Calculated properties

crystal  space group  system  functional  remark  volume [Å³/atom]
TaNbWMo  P4222  -  GGA-PBEsol  -  16.4
In3GaTe2S2  F222  at 1.5 GPa  GGA-PBEsol  doubtful: the k-mesh, or the interpolation on it, may be too coarse  25.3
SnGeO4  Cmmm  -  r²SCAN  -  10.7
IrCuAl2  Cmme  -  PET-OMat-S (machine-learned potential)  -  13.6
La4As2SSe2  C2/m  uniaxial strain ∥ [010]: -2%  r²SCAN  -  28.7
TiAuAl  P63/mmc  -0.75% equibiaxial strain in (10-10)  MS-PBEl  -  16.1
CaMg5Se6  C2/m  -  PET-MAD-S 1.6 (machine-learned potential)  -  21.5
HfCr3C2N2  C2/m  -  r²SCAN  -  9.3